{"compound": "Y at the Σ9 (114)[1-10] symmetric tilt grain boundary in bcc Mo", "system": "one solute atom per 0.84 nm²", "method": "DFT-r2SCAN", "remark": "not checked against measurements", "segregation energy to the free surface, referenced to a substitutional solute in bulk Mo, without solute migration to another surface site after cleavage (negative favours segregation) [eV]": -3.33}